compound; case; method; remark; result
complexation reaction [WO₂(OH)₂(H₂O)₂] + C₂H₄O₂ ⇌ [WO₂(C₂H₄O₂)(OH)₂(H₂O)] + H₂O in aqueous medium; ligand, in any protonation state: acetate; PBE0-D3(BJ)/SMD//B3LYP-D4 with no outer waters; not checked against measurements, and ωB97M-V/SMD's mean absolute error on binding constants is 8.1 log units; log10 equilibrium constant (25 °C) 0.6
complexation reaction [Si(C₂H₃O₂)(OH)₃] + C₂H₄O₂ ⇌ [Si(C₂H₃O₂)₂(OH)₂] + H₂O in aqueous medium; ligand, in any protonation state: acetate; DLPNO-CCSD(T)/CBS//B3LYP-D4 plus ωB97M-V/SMD solvation with no outer waters; not checked against measurements, and ωB97M-V/SMD's mean absolute error on binding constants is 8.1 log units; log10 equilibrium constant (25 °C) -4.7
[WO₄]2- + C₃H₄O₄ = [WO₂(C₃H₂O₄)(OH)₂]2- (aqueous); ligand, in any protonation state: malonate; PBE0-D3(BJ)/SMD//B3LYP-D4 with no outer waters; not checked against measurements, and ωB97M-V/SMD's mean absolute error on binding constants is 8.1 log units; log10 equilibrium constant (25 °C) 7.3
aqueous-phase conversion of [MoO₃(OH)]⁻ to [MoO₃(C₂H₄NO₂)]⁻ by C₂H₅NO₂ with release of H₂O; ligand, in any protonation state: acetohydroxamate; PBE0-D3(BJ)/SMD//B3LYP-D4 with 12 explicit outer waters; not checked against measurements, and ωB97M-V/SMD's mean absolute error on binding constants is 1.8 log units; log10 equilibrium constant (25 °C) 1.4
[TaO(OH)₃(H₂O)₂](aq) + C₂F₃O₂⁻(aq) + H⁺(aq) ⇌ [Ta(C₂F₃O₂)(OH)₄(H₂O)](aq) + H₂O; ligand, in any protonation state: trifluoroacetate; r²SCAN-D4/SMD//B3LYP-D4 with 12 explicit outer waters; not checked against measurements, and ωB97M-V/SMD's mean absolute error on binding constants is 1.8 log units; log10 equilibrium constant (25 °C) 3.1
complexation reaction [WO₂(H₃SiO₄)(OH)(H₂O)₂] + H₄SiO₄ ⇌ [WO₂(H₃SiO₄)₂(H₂O)₂] + H₂O in aqueous medium; ligand, in any protonation state: silicate; PBE0-D3(BJ)/SMD//B3LYP-D4 with no outer waters; not checked against measurements, and ωB97M-V/SMD's mean absolute error on binding constants is 8.1 log units; log10 equilibrium constant (25 °C) 0.6
complexation reaction [MoO₂(OH)₂(H₂O)] + C₉H₇NO ⇌ [MoO₂(C₉H₆NO)(OH)(H₂O)] + H₂O in aqueous medium; ligand, in any protonation state: 8-hydroxyquinolinate; r²SCAN-D4/SMD//B3LYP-D4 with no outer waters; not checked against measurements, and ωB97M-V/SMD's mean absolute error on binding constants is 8.1 log units; log10 equilibrium constant (25 °C) 6.3
the aqueous equilibrium [SiF2(OH)3]⁻ + HF ⇌ [SiF3(OH)2]⁻ + H2O; -; DLPNO-CCSD(T)/CBS//B3LYP-D4 plus ωB97M-V/SMD solvation with no outer waters; not checked against measurements, and ωB97M-V/SMD's mean absolute error on binding constants is 8.1 log units; log10 equilibrium constant (25 °C) 8.0
[Hf(C₂H₅NO₂)(OH)₄(H₂O)](aq) + C₂H₅NO₂ ⇌ [Hf(C₂H₄NO₂)₂(OH)₂(H₂O)](aq) + 2 H₂O; ligand, in any protonation state: glycinate; r²SCAN-D4/SMD//B3LYP-D4 with no outer waters; not checked against measurements, and ωB97M-V/SMD's mean absolute error on binding constants is 8.1 log units; log10 equilibrium constant (25 °C) 4.4
[Ti(OH)₄(H₂O)₂](aq) + C₄H₇NO₄ ⇌ [Ti(C₄H₆NO₄)(OH)₃(H₂O)](aq) + 2 H₂O; ligand, in any protonation state: L-aspartate; r²SCAN-D4/SMD//B3LYP-D4 with 12 explicit outer waters; not checked against measurements, and ωB97M-V/SMD's mean absolute error on binding constants is 1.8 log units; log10 equilibrium constant (25 °C) 5.8
aqueous-phase conversion of [SiO(OH)₃]⁻ to [Si(C₃H₄O₃)(OH)₃]⁻ by C₃H₆O₃ with release of H₂O; ligand, in any protonation state: L-lactate; PBE0-D3(BJ)/SMD//B3LYP-D4 with 12 explicit outer waters; not checked against measurements, and ωB97M-V/SMD's mean absolute error on binding constants is 1.8 log units; log10 equilibrium constant (25 °C) 4.0
[TaO(OH)₃(H₂O)₂](aq) + H₂PO₂⁻(aq) + H⁺(aq) ⇌ [Ta(H₂PO₂)(OH)₄(H₂O)](aq) + H₂O; ligand, in any protonation state: hypophosphite; LC-ωPBE-D3(BJ)/SMD//B3LYP-D4 with no outer waters and a literature proton hydration energy; not checked against measurements, and ωB97M-V/SMD's mean absolute error on binding constants is 8.1 log units; log10 equilibrium constant (25 °C) 13.3
aqueous-phase conversion of [TaO(OH)₄(H₂O)]⁻ to [Ta(O₂)(OH)₄(H₂O)]⁻ by H₂O₂ with release of H₂O; ligand, in any protonation state: peroxide; r²SCAN-D4/SMD//B3LYP-D4 with 12 explicit outer waters; not checked against measurements, and ωB97M-V/SMD's mean absolute error on binding constants is 1.8 log units; log10 equilibrium constant (25 °C) 7.4
complexation reaction [RuO(O₂)(OH)₂(H₂O)] + H₂O₂ ⇌ [RuO(HO₂)(O₂)(OH)(H₂O)] + H₂O in aqueous medium; ligand, in any protonation state: peroxide; PBE0-D3(BJ)/SMD//B3LYP-D4 with no outer waters; "not checked against measurements, and ωB97M-V/SMD's mean absolute error on binding constants is 8.1 log units; a ligand is largely a radical, so the oxidation state is only formal"; log10 equilibrium constant (25 °C) 4.8
[NbO(OH)₃(H₂O)₂](aq) + NO₃⁻(aq) + H⁺(aq) ⇌ [NbO(NO₃)(OH)₂(H₂O)₂](aq) + H₂O; ligand, in any protonation state: nitrate; ωB97M-V/SMD//B3LYP-D4 with 12 explicit outer waters; not checked against measurements, and ωB97M-V/SMD's mean absolute error on binding constants is 1.8 log units; "log10 equilibrium constant (25 °C) 2.3; standard Gibbs free energy of reaction at 25 °C -13.1 kJ mol⁻¹"
the aqueous equilibrium [TiO(OH)4]²⁻ + C2H4O3 ⇌ [TiO(C2H2O3)(OH)2]²⁻ + 2 H2O; ligand, in any protonation state: glycolate; ωB97M-V/SMD//B3LYP-D4 with 12 explicit outer waters; not checked against measurements, and ωB97M-V/SMD's mean absolute error on binding constants is 1.8 log units; "log10 equilibrium constant (25 °C) 11.7; standard Gibbs free energy of reaction at 25 °C -67.0 kJ mol⁻¹"